Simulation summary

Formula, Theory, Remark, Result
*CCHCCHCH(C)O → *CCHCCCH(C)O + *H over Ru(10-15), harmonic transition-state theory on rev-vdW-DF2, this method missed its lab check on barriers, "200 °C forward rate constant, log10(k/s⁻¹) 6.4; 300 °C forward rate constant, log10(k/s⁻¹) 7.8; 400 °C forward rate constant, log10(k/s⁻¹) 8.7; log10 of the reverse reaction rate per site in s⁻¹ at unit coverages and 300 °C 6.4"
the reaction N2H4* + Cl* → NH2NH* + HCl* on Mo(321), harmonic transition-state theory on r2SCAN+rVV10//rev-vdW-DF2, "the same calculation in rev-vdW-DF2 missed its lab check on barriers; only an estimate, as no saddle converged", log10 of the forward rate constant in site⁻¹ s⁻¹ at 200 °C and unit coverages -8.6; log10 of the forward rate constant in site⁻¹ s⁻¹ at 300 °C and unit coverages -4.7; log10 of the forward rate constant in site⁻¹ s⁻¹ at 400 °C and unit coverages -1.9; log10 of the reverse reaction rate per site in s⁻¹ at unit coverages and 300 °C 9.3